Simulation summary

According to r²SCAN+rVV10, (diethylamino)trimethylsilane adsorbed on methylated a-SiO₂ slab modeling SiOCH, bearing 2.8 Si-CH₃ groups and 1.4 OH groups per nm² (1.45 nm² surface unit cell) (remark: one patch of a glass that a learned potential made; the slab may have a lower form) has a nearest-neighbour distance from the molecule's N to surface H of 1.67 Å and a Bader net charge of the adsorbate of 0.08 e.
According to r²SCAN+rVV10, Co_4/MgO(100) (clean surface) (lowest in energy among the heaped or upright isomers) has a shortest Co-Co bond length in the cluster of 2.20 Å, a minimum distance to surface O atoms of 1.86 Å, a sum of the Bader charges of the cluster atoms of -0.29 e, a total Hirshfeld spin moment of the cluster of 7.8 Bohr magnetons and a metal–support adhesion energy of the whole cluster, with the free cluster held in its adsorbed shape (positive if bound) of 3.41 eV.
At the PBEsol ΔSCF on r²SCAN+rVV10 geometries level, a Cl atom (in ClMoO2; bonded to Mo) of the adsorbed product of the step Si-H* + MoO2Cl2 → Si-MoO2Cl* + HCl on hydrogen-passivated Si(111) surface with one H per outermost Si atom (coverage = 0.87/nm2) (remark: its lab check passed, but had no case like this; the product may have lower forms; less sure, as electrons probably drifted into a level that the hole pulls down) shows a Cl 2p3/2 core-electron binding energy (CEBE) from the adsorbate-free substrate's vacuum level on a scale anchored to one measured line of 204.11 eV.
At the r²SCAN+rVV10 level, the reaction Si-N + HF → Si-F + H-N of one molecule with one Si-N bond in hydrogenated amorphous silicon carbonitride (SiCN:H) with 39% H (modelled as Si36N22C28H54) (at one 1.79 Å bond picked for a low product, with the attacked Si bonded to 4 N, and the leaving N to 3 Si at angles of 112° and 127° to the bond) (remark: this method missed its lab check on reaction energies; the glass is a bond-switching model; the molecule splits at another bond first) shows an energy of reaction from the separated gas molecule and glass, negative when energetically favored of -2.25 eV.
At the LAK on r²SCAN geometries level, an H atom (of a hydroxyl; nearest O at 0.991 and 1.74 Å; its O has Zn at 2.07 Å (which has 4 O), In at 2.17 Å (6 O), In at 2.29 Å (6 O)) at interstitial H (charge -1; as a hydroxyl; nearest metals In at 2.5 Å, In at 2.5 Å, In at 2.8 Å, Zn at 2.8 Å and In at 3.0 Å) in amorphous InGaZnO₄ quenched at 270 K/ps (remark: such values missed their lab check, which had only other elements; a learned potential made the glass; metals trap two of the electrons, and in HSE06 such forms are almost never as stable as charge +1) shows a ²H quadrupolar coupling constant (C_Q) of 0.211 MHz and a ηQ of 0.04.
At the RPBE//rev-vdW-DF2 level, the reaction (EtCp)* + O* → cyclo[C(CHCH3)CHCHCHCH]* + OH* on Ni(111) (remark: the barrier may be too low, as DFT didn't follow the whole path) shows an activation energy Ea (reference: reactants adsorbed separately) of 1.08 eV.
At the r²SCAN on r²SCAN+rVV10 geometries level, an F atom (bonded to W) of intact adsorbed WF6 on bare RuAl(110) (coverage 1.00 per nm²) (remark: partly dissociated, with a bond stretched by over 18%; at best metastable, as a reacted form is lower) shows a Bader charge on F in the ground state of -0.60 e, a Bader charge of F with the core hole (hole charge included) of 0.03 e and an adsorbate Bader electron gain in the core-hole state (overstates charge transfer) of 0.84.
At the hybrid DFT (HSE06) level, substitutional defect S_Se in an unsupported 2H-WSe₂ sheet one monolayer thick (remark: not checked against measurements) shows a formation energy when neutral (from α-S and solid Se) of -0.39 eV.